Simulation summary

MACE-MPA-0 (machine-learned potential) predicts that a neutral missing cesium atom in B2 cesium chloride (32-atom supercell, Cl-rich conditions) has a defect formation enthalpy ΔHf of -0.79 eV.
HSE06 hybrid DFT gives a Sr2PH(11-20) slab in P3m1, no. 156 (4.4 Å thick layer) a calculated direct gap Eg,dir of 2.066 eV.
DFT (PBE) predicts that Mg6S4TeSe in P3 (remark: doubtful: it includes the strain energy of another functional's geometry) has an E_form of -1.30 eV atom⁻¹.
PBE+D3(BJ) predicts that a nanosheet of 4H-lead(II) iodide (3-layer-thick film) has an electron affinity (EA) of 3.82 eV.
PBE+D3(BJ) predicts that a GaIn2NAs2(100) slab in I-4m2, no. 119 (8.0 Å thick layer) has a WF of 4.54 eV.
LDA (VWN) predicts that titanium disulfide in P-3m1, no. 164 has a mean density of states in a window of roughly ±0.2 eV centred on EF of 0.207 states/eV per atom and a mean Fermi velocity ⟨vF⟩ of 3.558 10⁵ m/s.
DFT (PBE) gives a MoGeSi(100) slab in Pmn21, no. 31 (3.4 Å thick layer) a surface energy σ of 1.83 J/m^2.
WC gives a delta-tungsten mononitride(11-20) slab in P-6m2, no. 187 (5.7 Å thick layer) (remark: doubtful) a mean density of states in a window of roughly ±0.2 eV centred on EF of 0.353 states/eV per atom.
r2SCAN+rVV10 predicts that CrTiHfN3 in Imm2, no. 44 has a calculated energy band gap of 0.00 eV.
DFT-LDA gives a nanosheet of CdBiO2Cl in P21/m, no. 11 (1 monolayer) a cleaving energy of 0.83 J/m^2.
DFT (PBE) predicts that a nickel(001) slab (8.7 Å thick layer) (remark: doubtful: it includes the strain energy of another functional's geometry) has a surface energy σ of 2.25 J/m^2. When Ni (Fm-3m) is measured, the mean surface energy is 2.28 J/m² (solid-vapor surface).
WC predicts that Ba substituting for Ac (8-fold site) in LiAc4HgGe2 in R-3m (25% Ba) has a mean density of states in a window of roughly ±0.4 eV centred on EF of 0.807 states/eV per atom.
MACE-MPA-0 (machine-learned potential) gives ZrTa7C8 in P2/m, no. 10 a bulk modulus B0 of 370 GPa.
RPBE predicts that nitrogen at the oxygen position (next to 1 Hf and 2 W) in HfW2TiO8 in Cmmm, no. 65 (1 of 16 replaced) (remark: doubtful: the average over energy may be far from the value at the Fermi level itself, and can even change the other way) has a mean density of states in a window of roughly ±0.4 eV centred on EF of 0.384 states/eV per atom.
DFT (PBEsol) gives an ordered ZnSe0.5Te0.5(11-20) slab in P3m1, no. 156 (8.3 Å thick layer) a mean NN distance of 2.446 Å, a height difference between the highest and lowest nuclei in the film of 6.940 Å and a shortest nearest-neighbor distance of 2.371 Å.
PBE+D3(BJ) predicts that the (11-20) surface of CdBeSeTe in P3m1 (6.2 Å film) (remark: doubtful: it includes the strain energy of another functional's geometry) has a surface energy σ of 0.50 J/m^2.